r2SCAN run on fluorine at the [11̄0] tilt Σ3 (112) symmetric coincidence-site-lattice grain boundary in BCC W, ground-state solute position, one solute per 0.74 nm² of boundary finished: shortest F-W distance from the solute = 2.13 Å, Bader charge of the F solute = -0.79 e, Voronoi volume of the F solute = 15.4 Å³
detailed balance with unit sticking on r²SCAN+rVV10//rev-vdW-DF2 run on SiCl₃N(CH₃)₂ on MnP-type RhSi(011), Si-terminated, in the b < a < c axis setting (remark: the same calculation in rev-vdW-DF2 missed its lab check on binding energies) finished: log10 of the desorption rate constant in s⁻¹ (200 °C) = 6.7, log10 of the desorption rate constant in s⁻¹ (300 °C) = 8.7, log10 of the desorption rate constant in s⁻¹ (400 °C) = 10.1
ωB97M-V without VV10//ωB97X-D3(BJ) run on gaseous HfPhCl3, name: trichloro(phenyl)hafnium (remark: not checked against measurements) finished: mean static electronic polarizability = 22.7 Å³
RPBE ΔSCF on r²SCAN+rVV10 geometries run on bare, unpassivated (110) RuAl, surface Ru atom (bonded to H, 6 Al and 4 Ru; level with the adsorbate-free surface's top heavy atom) beside reacted SiMe3(NHSiMe3) (split into C5H16NSi2 (on Ru) and CH3 (on Ru)), areal coverage of 1.00 per square nanometer (remark: its lab check passed, but had no case like this; its calibration, in a metal, may not carry over; other products may be lower) finished: core-level Ru 3d5/2 binding energy (from the Fermi level, calibrated to one measured line) = 278.55 eV